Q: What does binary-encounter-Bethe (BEB) theory on G0W0 levels//ωB97X-D3(BJ) give for gaseous Cr(CO)4(NMe3) (name: tetracarbonyl(trimethylamine)chromium) (remark: not checked against measurements)?
A: The Maxwellian EII rate coefficient at kT_e = 2 eV is 1.2e-15 m³/s, the Maxwellian EII rate coefficient at kT_e = 3 eV is 6.6e-15 m³/s, the Maxwellian EII rate coefficient at kT_e = 5 eV is 3.6e-14 m³/s and the Maxwellian EII rate coefficient at kT_e = 10 eV is 1.8e-13 m³/s.

Task: estimate the binary-encounter-Bethe (BEB) theory on G0W0 levels//ωB97X-D3(BJ) result for gaseous PhSH (name: benzenethiol) (remark: not checked against measurements).
Answer: Maxwellian EII rate coefficient at kT_e = 2 eV 7.3e-16 m³/s, Maxwellian EII rate coefficient at kT_e = 3 eV 5e-15 m³/s, Maxwellian EII rate coefficient at kT_e = 5 eV 2.8e-14 m³/s and Maxwellian EII rate coefficient at kT_e = 10 eV 1.4e-13 m³/s

Task: estimate the binary-encounter-Bethe (BEB) theory on G0W0 levels//ωB97X-D3(BJ) result for gaseous AlMe2I (name: iododimethylaluminium) (remark: not checked against measurements).
Answer: Maxwellian EII rate coefficient at kT_e = 2 eV 6.1e-16 m³/s, Maxwellian EII rate coefficient at kT_e = 3 eV 4.6e-15 m³/s, Maxwellian EII rate coefficient at kT_e = 5 eV 2.7e-14 m³/s and Maxwellian EII rate coefficient at kT_e = 10 eV 1.3e-13 m³/s

Q: What does binary-encounter-Bethe (BEB) theory on G0W0 levels//ωB97X-D3(BJ) give for gaseous NbCl3 (name: niobium trichloride) (remark: not checked against measurements)?
A: The Maxwellian EII rate coefficient at kT_e = 2 eV is 4.4e-16 m³/s, the Maxwellian EII rate coefficient at kT_e = 3 eV is 3.5e-15 m³/s, the Maxwellian EII rate coefficient at kT_e = 5 eV is 2.3e-14 m³/s and the Maxwellian EII rate coefficient at kT_e = 10 eV is 1.1e-13 m³/s.

Q: What does binary-encounter-Bethe (BEB) theory on G0W0 levels//ωB97X-D3(BJ) give for gaseous WCl5(AsH3) (name: (arsine)pentachlorotungsten) (remark: not checked against measurements)?
A: The Maxwellian EII rate coefficient at kT_e = 2 eV is 7.3e-16 m³/s, the Maxwellian EII rate coefficient at kT_e = 3 eV is 6.2e-15 m³/s, the Maxwellian EII rate coefficient at kT_e = 5 eV is 4.1e-14 m³/s and the Maxwellian EII rate coefficient at kT_e = 10 eV is 2.1e-13 m³/s.

Q: What does binary-encounter-Bethe (BEB) theory on G0W0 levels//ωB97X-D3(BJ) give for gaseous Mn(iPr-amd) (name: (N,N'-diisopropylacetamidinato)manganese) (remark: not checked against measurements)?
A: The Maxwellian EII rate coefficient at kT_e = 2 eV is 1.9e-15 m³/s, the Maxwellian EII rate coefficient at kT_e = 3 eV is 9.8e-15 m³/s, the Maxwellian EII rate coefficient at kT_e = 5 eV is 4.9e-14 m³/s and the Maxwellian EII rate coefficient at kT_e = 10 eV is 2.3e-13 m³/s.

Task: estimate the binary-encounter-Bethe (BEB) theory on G0W0 levels//ωB97X-D3(BJ) result for gaseous GaCl(NH2)2 (name: diamidochlorogallium) (remark: not checked against measurements).
Answer: Maxwellian EII rate coefficient at kT_e = 2 eV 3e-16 m³/s, Maxwellian EII rate coefficient at kT_e = 3 eV 2.5e-15 m³/s, Maxwellian EII rate coefficient at kT_e = 5 eV 1.6e-14 m³/s and Maxwellian EII rate coefficient at kT_e = 10 eV 8.2e-14 m³/s

Task: estimate the binary-encounter-Bethe (BEB) theory on G0W0 levels//ωB97X-D3(BJ) result for gaseous COF2 (name: carbonyl fluoride) (remark: not checked against measurements).
Answer: Maxwellian EII rate coefficient at kT_e = 2 eV 1.2e-17 m³/s, Maxwellian EII rate coefficient at kT_e = 3 eV 2e-16 m³/s, Maxwellian EII rate coefficient at kT_e = 5 eV 2.4e-15 m³/s and Maxwellian EII rate coefficient at kT_e = 10 eV 2e-14 m³/s

Q: What does binary-encounter-Bethe (BEB) theory on G0W0 levels//ωB97X-D3(BJ) give for gaseous Co(CO)2(NO)(OH2) (name: aquadicarbonyl(nitrosyl)cobalt) (remark: not checked against measurements; spin-contaminated)?
A: The Maxwellian EII rate coefficient at kT_e = 2 eV is 6.2e-16 m³/s, the Maxwellian EII rate coefficient at kT_e = 3 eV is 3.6e-15 m³/s, the Maxwellian EII rate coefficient at kT_e = 5 eV is 2e-14 m³/s and the Maxwellian EII rate coefficient at kT_e = 10 eV is 9.8e-14 m³/s.

Task: estimate the binary-encounter-Bethe (BEB) theory on G0W0 levels//ωB97X-D3(BJ) result for gaseous Al(SiH3)2 (name: bis(silyl)aluminium) (remark: not checked against measurements).
Answer: Maxwellian EII rate coefficient at kT_e = 2 eV 1e-15 m³/s, Maxwellian EII rate coefficient at kT_e = 3 eV 6e-15 m³/s, Maxwellian EII rate coefficient at kT_e = 5 eV 3.1e-14 m³/s and Maxwellian EII rate coefficient at kT_e = 10 eV 1.3e-13 m³/s

Task: estimate the binary-encounter-Bethe (BEB) theory on G0W0 levels//ωB97X-D3(BJ) result for gaseous YMe3 (name: trimethylyttrium) (remark: not checked against measurements).
Answer: Maxwellian EII rate coefficient at kT_e = 2 eV 8.9e-16 m³/s, Maxwellian EII rate coefficient at kT_e = 3 eV 5.8e-15 m³/s, Maxwellian EII rate coefficient at kT_e = 5 eV 3.1e-14 m³/s and Maxwellian EII rate coefficient at kT_e = 10 eV 1.4e-13 m³/s

Task: estimate the binary-encounter-Bethe (BEB) theory on G0W0 levels//ωB97X-D3(BJ) result for gaseous ZrCpF (name: (cyclopentadienyl)fluorozirconium) (remark: not checked against measurements).
Answer: Maxwellian EII rate coefficient at kT_e = 2 eV 1.9e-15 m³/s, Maxwellian EII rate coefficient at kT_e = 3 eV 8.8e-15 m³/s, Maxwellian EII rate coefficient at kT_e = 5 eV 3.8e-14 m³/s and Maxwellian EII rate coefficient at kT_e = 10 eV 1.5e-13 m³/s

Q: What does binary-encounter-Bethe (BEB) theory on G0W0 levels//ωB97X-D3(BJ) give for gaseous InCl2 (name: indium dichloride) (remark: not checked against measurements)?
A: The Maxwellian EII rate coefficient at kT_e = 2 eV is 3.2e-16 m³/s, the Maxwellian EII rate coefficient at kT_e = 3 eV is 2.7e-15 m³/s, the Maxwellian EII rate coefficient at kT_e = 5 eV is 1.7e-14 m³/s and the Maxwellian EII rate coefficient at kT_e = 10 eV is 8.4e-14 m³/s.

Q: What does binary-encounter-Bethe (BEB) theory on G0W0 levels//ωB97X-D3(BJ) give for gaseous TaOBr2 (name: dibromooxotantalum) (remark: not checked against measurements)?
A: The Maxwellian EII rate coefficient at kT_e = 2 eV is 3.8e-16 m³/s, the Maxwellian EII rate coefficient at kT_e = 3 eV is 3.3e-15 m³/s, the Maxwellian EII rate coefficient at kT_e = 5 eV is 2.2e-14 m³/s and the Maxwellian EII rate coefficient at kT_e = 10 eV is 1.1e-13 m³/s.

Q: What does binary-encounter-Bethe (BEB) theory on G0W0 levels//ωB97X-D3(BJ) give for gaseous TiCpH2 (name: (cyclopentadienyl)dihydridotitanium) (remark: not checked against measurements)?
A: The Maxwellian EII rate coefficient at kT_e = 2 eV is 7.1e-16 m³/s, the Maxwellian EII rate coefficient at kT_e = 3 eV is 4.9e-15 m³/s, the Maxwellian EII rate coefficient at kT_e = 5 eV is 2.8e-14 m³/s and the Maxwellian EII rate coefficient at kT_e = 10 eV is 1.3e-13 m³/s.

Q: What does binary-encounter-Bethe (BEB) theory on G0W0 levels//ωB97X-D3(BJ) give for gaseous Mo(NtBu)2(OH) (name: bis(tert-butylimido)(hydroxo)molybdenum) (remark: not checked against measurements)?
A: The Maxwellian EII rate coefficient at kT_e = 2 eV is 1.1e-15 m³/s, the Maxwellian EII rate coefficient at kT_e = 3 eV is 8.1e-15 m³/s, the Maxwellian EII rate coefficient at kT_e = 5 eV is 5e-14 m³/s and the Maxwellian EII rate coefficient at kT_e = 10 eV is 2.5e-13 m³/s.

Q: What does binary-encounter-Bethe (BEB) theory on G0W0 levels//ωB97X-D3(BJ) give for gaseous P(NMe2)3 (name: tris(dimethylamino)phosphine) (remark: not checked against measurements)?
A: The Maxwellian EII rate coefficient at kT_e = 2 eV is 1.3e-15 m³/s, the Maxwellian EII rate coefficient at kT_e = 3 eV is 7.9e-15 m³/s, the Maxwellian EII rate coefficient at kT_e = 5 eV is 4.5e-14 m³/s and the Maxwellian EII rate coefficient at kT_e = 10 eV is 2.2e-13 m³/s.

Q: What does binary-encounter-Bethe (BEB) theory on G0W0 levels//ωB97X-D3(BJ) give for gaseous GaCl3(OMe2) (name: trichloro(dimethyl ether)gallium) (remark: not checked against measurements)?
A: The Maxwellian EII rate coefficient at kT_e = 2 eV is 3.4e-16 m³/s, the Maxwellian EII rate coefficient at kT_e = 3 eV is 3.4e-15 m³/s, the Maxwellian EII rate coefficient at kT_e = 5 eV is 2.5e-14 m³/s and the Maxwellian EII rate coefficient at kT_e = 10 eV is 1.3e-13 m³/s.

Q: What does binary-encounter-Bethe (BEB) theory on G0W0 levels//ωB97X-D3(BJ) give for gaseous CoF(CO) (name: carbonylfluorocobalt) (remark: not checked against measurements)?
A: The Maxwellian EII rate coefficient at kT_e = 2 eV is 1.5e-16 m³/s, the Maxwellian EII rate coefficient at kT_e = 3 eV is 1.2e-15 m³/s, the Maxwellian EII rate coefficient at kT_e = 5 eV is 8.2e-15 m³/s and the Maxwellian EII rate coefficient at kT_e = 10 eV is 4.6e-14 m³/s.

Task: estimate the binary-encounter-Bethe (BEB) theory on G0W0 levels//ωB97X-D3(BJ) result for gaseous LaFCl2 (name: dichlorofluorolanthanum) (remark: not checked against measurements).
Answer: Maxwellian EII rate coefficient at kT_e = 2 eV 3e-16 m³/s, Maxwellian EII rate coefficient at kT_e = 3 eV 2.7e-15 m³/s, Maxwellian EII rate coefficient at kT_e = 5 eV 1.9e-14 m³/s and Maxwellian EII rate coefficient at kT_e = 10 eV 9.6e-14 m³/s

Q: What does binary-encounter-Bethe (BEB) theory on G0W0 levels//ωB97X-D3(BJ) give for gaseous Mo(iPrCp) (name: (isopropylcyclopentadienyl)molybdenum) (remark: not checked against measurements)?
A: The Maxwellian EII rate coefficient at kT_e = 2 eV is 2.9e-15 m³/s, the Maxwellian EII rate coefficient at kT_e = 3 eV is 1.4e-14 m³/s, the Maxwellian EII rate coefficient at kT_e = 5 eV is 6.1e-14 m³/s and the Maxwellian EII rate coefficient at kT_e = 10 eV is 2.4e-13 m³/s.

Q: What does binary-encounter-Bethe (BEB) theory on G0W0 levels//ωB97X-D3(BJ) give for gaseous Rh(OAc) (name: (acetato)rhodium) (remark: not checked against measurements)?
A: The Maxwellian EII rate coefficient at kT_e = 2 eV is 6e-16 m³/s, the Maxwellian EII rate coefficient at kT_e = 3 eV is 4.2e-15 m³/s, the Maxwellian EII rate coefficient at kT_e = 5 eV is 2.4e-14 m³/s and the Maxwellian EII rate coefficient at kT_e = 10 eV is 1.1e-13 m³/s.

Q: What does binary-encounter-Bethe (BEB) theory on Hartree-Fock orbitals with an ωB97M-V threshold give for gaseous Ni(CO)3(PF3) (name: tricarbonyl(trifluorophosphine)nickel) (remark: not checked against measurements; its ionization threshold is unsure)?
A: The Maxwellian EII rate coefficient at kT_e = 2 eV is 1.6e-16 m³/s, the Maxwellian EII rate coefficient at kT_e = 3 eV is 1.3e-15 m³/s and the Maxwellian EII rate coefficient at kT_e = 5 eV is 9.4e-15 m³/s.

Task: estimate the binary-encounter-Bethe (BEB) theory on G0W0 levels//ωB97X-D3(BJ) result for gaseous HfCl(OMe)2 (name: chlorodimethoxohafnium) (remark: not checked against measurements).
Answer: Maxwellian EII rate coefficient at kT_e = 2 eV 9.5e-16 m³/s, Maxwellian EII rate coefficient at kT_e = 3 eV 5.4e-15 m³/s, Maxwellian EII rate coefficient at kT_e = 5 eV 2.9e-14 m³/s and Maxwellian EII rate coefficient at kT_e = 10 eV 1.3e-13 m³/s